{"compound": "Cr3Ga4", "space_group": "No. 12", "method": "r2SCAN", "magnetic moment [μB/atom]": 0.00}
{"compound": "RbMnAs", "space_group": "No. 129", "method": "r2SCAN+rVV10", "magnetic moment [μB/atom]": 0.00}
{"compound": "MnCuAu2", "space_group": "No. 59", "method": "r2SCAN", "magnetic moment [μB/atom]": 1.09}
{"compound": "Pd3AgAu", "space_group": "No. 12", "method": "r2SCAN", "magnetic moment [μB/atom]": 0.04}